aqueous [Cu(C2H8N2)2]⁺, distorted tetrahedral, singlet, ligand bound by 4 amine N; ligand, in any protonation state: ethylenediamine by B3LYP-D4/C-PCM with no outer waters → shortest bond length from Cu to the ligand's amine N 2.140 Å, longest bond length from Cu to the ligand's amine N 2.153 Å